Formula & System & Method & Remark & Result \\
\hline
hydroxylated monoclinic HfO2(-111), with 2.3 terminal OH and 2.3 bridging OH per nm² & N atom (in C10H31N5Ta; bonded to H, 2 C and Ta; donating an H bond to O) of reacted Ta(NMe2)5 (turned into C10H31N5Ta (with H from the slab, on Hf and O)), coverage 0.76 per nm² & PBEsol ΔSCF on r²SCAN+rVV10 geometries & not checked against measurements; other products may be lower & core-level N 1s binding-energy shift (relative to N bonded to 2 C and Ta in gaseous Ta(NMe2)5, a mean over 5 such atoms) 1.56 eV \\
hydroxylated α-cristobalite SiO₂(101) (single silanols, 4.9 OH/nm²) & N atom (in H3N2Ni; bonded to 2 H, N and Ni) of the adsorbed product of the step O-Ni(acac)* + N2H4 → O-Ni(NHNH2)* + Hacac (earlier: Ni(acac)2 binds at O-H and loses acac as Hacac), adsorbed at a surface density of 0.61 × 10¹⁴ per cm² & HSE06 ΔSCF on r²SCAN+rVV10 geometries & not checked against measurements; the product may have lower forms & core-level N 1s binding-energy shift (relative to N bonded to 2 H and N in gaseous N2H4) 1.91 eV \\
Si₃N₄ on (111) silicon & N atom (bonded to 3 Si at 1.71 to 1.76 Å; 3.9 Å from the defect's centre; 4.3 Å into the amorphous Si3N4 from the interface) at an N vacancy (charge +1; 3.6 Å into the amorphous Si3N4 from the interface) in a stack & PBEsol ΔSCF on HSE06 geometries & atoms' shifts narrowly missed their lab check; one small model of the interface; atoms move off their sites & core-level N 1s binding-energy shift (relative to the same atom without the defect) 0.81 eV; initial-state part of the N 1s shift (relative to the same atom without the defect) 0.57 eV; final-state (screening) part of the N 1s shift (relative to the same atom without the defect) 0.24 eV \\
gallium(III) nitride & F interstitial defect next to a Li substitutional on Ga, charge -1, atom: N with 1 F at 1.49 Å and 3 Ga at 1.95 to 1.99 Å, 1.5 Å from the defect & HSE06 ΔSCF on r²SCAN geometries & such values missed their lab check & core-level N 1s binding-energy shift (relative to the perfect crystal) 2.00 eV \\
Si₃N₄ on the polar planes of Al₀.₂₅Ga₀.₇₅N & N atom (bonded to 4 Si at 1.75 to 1.99 Å; 2.8 Å from the defect's centre; 4.2 Å into the amorphous Si3N4 from the interface at the N face (000-1) of Al0.25Ga0.75N) at interstitial H (charge +1; 4.7 Å into the amorphous Si3N4 from the interface at the N face (000-1) of Al0.25Ga0.75N) in a stack & r²SCAN ΔSCF on HSE06 geometries & atoms' shifts narrowly missed their lab check; one small model of the interface; includes this model's interface dipole & core-level N 1s binding-energy shift (relative to the mean line inside the Al0.25Ga0.75N without the defect) 1.95 eV \\
aluminum nitride & Ge substitutional on Al next to a Ge substitutional on Al, charge 0, atom: N with 1 Ge at 1.81 Å and 3 Al at 1.85 to 2.00 Å, 1.8 Å from the defect & HSE06 ΔSCF on r²SCAN geometries & such values missed their lab check & core-level N 1s binding-energy shift (relative to the perfect crystal) -0.75 eV \\